Calculated properties

[r²SCAN] YAlO3 in R32 (remark: doubtful: it includes the strain energy of another functional's geometry): formation energy = -3.43 eV per atom [observed: YAlO3 (perovskite, Pnma): formation enthalpy = -1813.4 kJ/mol (298 K)]
[GGA-PBE] HfRe2 in P63/mmc: formation energy = -0.40 eV per atom